compound, space group, case, method, remark, result
WSi2, I4/mmm, "(101) surface, outer planes as cut: Si/Si/W/Si at depths of 0.0/1.0/2.0/3.0 Å, axes: 3.2 × 3.2 × 7.9 Å", RPBE//rev-vdW-DF2, not checked against measurements, surface energy (at mid-range chemical potentials) 2.39 J/m^2
a vacancy of Ta in amorphous Ta36Si14N50, -, mean over sites, RPBE on r²SCAN geometries, not checked against measurements; a learned potential made the glass; only 1 site gave a value; sites were chosen for an easy hop of the host's atom, ΔE_f relative to bulk tantalum 1.80 eV
TiSi2 (titanium disilicide), "Fddd, no. 70", "freestanding 0.81-nm-diameter nanowire oriented along the [010] direction, axes chosen so that a < b < c, 30-atom Ti10Si20 repeat unit", r2SCAN meta-GGA, "partly reconstructed from the ideal cut; magnetic here, unlike the bulk, perhaps spuriously", average relaxation-induced bond strain with respect to the ideal as-cut geometry -1.1 %; greatest width of the nanowire between atomic centres 7.5 Å
gas-phase reaction Rh(iPr-amd)(C2H4)2 + H2 → RhH(C2H4)2 + HiPr-amd, -, "iPr-amd: N,N'-diisopropylacetamidinato", r²SCAN-D4//PBE0-D3(BJ), not checked against measurements; the saddle lies below the separated products; oxidative addition wasn't searched, "H_TS − ΣH(separated reactants) at 298 K, one step 59.5 kJ mol⁻¹"
the aqueous cleavage of the Sn-O bond of Sn(OH)3-OSn(OH)3 (a cluster model of SnO2) by two HF, -, "3 further explicit waters, etchant at 1 mol/L, its parts already together, a path on which the metal first binds the new group", LC-ωPBE-D3(BJ)/SMD//B3LYP-D4, "this method missed its lab check; the change with temperature is unreliable; the metal has fewer neighbors than in many solids, so may react far more easily than its film; the metal may hold too few waters; ωB97M-V's barriers on metals are below measured ones; forms with a further bridge, which can be much lower, were left out", "log₁₀(k_TST/s⁻¹) per bond (80 °C, [preassociated etchant] = 1 M) 2.6"
"AlMe2Cl adsorbed on GaAs(100)-(2×2), ending in As dimers with one H each", -, "molecular adsorption, coverage 0.78 nm⁻²", r²SCAN+rVV10, "not checked against measurements; counts from the monomer, though the vapour can be largely dimers", binding energy to the surface (negative if bound) -1.13 eV
"loss of one H atom from adsorbed CH3N(CH)CH2CN(CH2)CH3 to the Co(0001) surface, leaving CH3N(CH)CH2CN(CH)CH3* and H*", -, -, harmonic transition-state theory on RPBE//rev-vdW-DF2, the program warned about an electronic state, "log10 of the forward rate constant in s⁻¹ at 200 °C 9.0; log10 of the forward rate constant in s⁻¹ at 300 °C 9.7; log10 of the forward rate constant in s⁻¹ at 400 °C 10.2; lg(k_rev/s⁻¹) at 300 °C, site-normalised, unit coverages 7.9"
SiC (silicon carbide), "P6_3mc, no. 186", "glide on (0001) with slip vector 1/3[2-1-10], 4H, shuffle-set plane, ε_zz = −3% (z along the plane normal, tension positive), enthalpy at the corresponding fixed σ_zz", r2SCAN meta-GGA, not checked against measurements, "unstable stacking-fault energy, relaxed only along the normal 4444 mJ/m²; position of the unstable stacking fault as a fraction of the slip vector (normal relaxation only) 0.5; ideal shear strength (atoms relaxed only normal to the slip plane) 46.74 GPa"
amorphous InGaZnO4, -, "Zn atom (bonded to 5 O; 3.93 Å from the defect) at interstitial H (charge +1; as a hydroxyl; nearest metals Zn at 2.5 Å, Ga at 2.5 Å, In at 2.6 Å, In at 3.4 Å and In at 3.4 Å)", HSE06 on r²SCAN geometries, such values missed their lab check; a learned potential made the glass, ⁶⁷Zn NQCC (C_Q) 14.4 MHz
non-crystalline SiCN hydrogenated to 39 at.% H (cell formula Si36N22C28H54), -, "reaction Si-N + HF → Si-F + H-N of one molecule with one Si-N bond, attack on the Si of one SiN4 unit, at a 1.79 Å bond selected for a low-lying product, leaving N shared by 3 Si at 112° and 127° to that bond", r²SCAN+rVV10, the glass is a bond-switching model; the molecule splits at another bond first, calculated Γ-point band gap of the product supercell 3.93 eV
a-SiO2 with OH coverage of 4.1 nm⁻², -, "N atom (in a molecule with no bond to the surface; bonded to 2 C and Ta; one of 4 alike) of intact adsorbed Ta(NMe2)5, adsorbed at an areal density of 0.69/nm²", HSE06 ΔSCF on r²SCAN+rVV10 geometries, "its lab check passed, but had no case like this; one small patch, and a learned potential made the glass; the surface is metastable, as it has a lower form; at best metastable, as a reacted form is lower", N 1s XPS binding energy referred to the vacuum level of the surface before adsorption and calibrated to a single measured peak 402.78 eV
amorphous HfO2 with 6.7×10¹⁴ OH/cm², -, "reaction Hf(NMe2)4 → HfC8H24N4(H)* (in which the surface's O-H bond parts, with what it took from the surface in brackets; Hf(NMe2)4 = tetrakis(dimethylamido)hafnium) at a full inhibitor layer of bis(dimethylamino)dimethylsilane (bound by SiMe2(NMe2)2 + H* → SiC4H12N* + C2H7N; 1.7 per nm²), in-plane cell area 1.19 nm², pressure of the gas 10 Pa", transition-state theory on r²SCAN+rVV10, "not checked against measurements; a product has no bond to the surface, and might desorb; one patch of a glass that a learned potential made; the product can fall back, so it assumes a further step that takes 1 s; with estimated vibrations", "log10 of the site-normalized net reaction rate in s⁻¹ at 150 °C, with competing channels neglected -18.9; log10 of the site-normalized net reaction rate in s⁻¹ at 250 °C, with competing channels neglected -19.3; log10 of the site-normalized net reaction rate in s⁻¹ at 350 °C, with competing channels neglected -19.5"